DFT results

the reaction CCHCCO* → CCHC* + CO* on Ru(10-15) / harmonic transition-state theory on r2SCAN+rVV10//rev-vdW-DF2 (remark: the same calculation in rev-vdW-DF2 missed its lab check on barriers) / log10 k_f(200 °C) in s⁻¹: 9.4 / log10 k_f(300 °C) in s⁻¹: 10.1 / log10 k_f(400 °C) in s⁻¹: 10.7 / log10 of the backward rate constant in site⁻¹ s⁻¹ at 300 °C and unit coverages: 2.4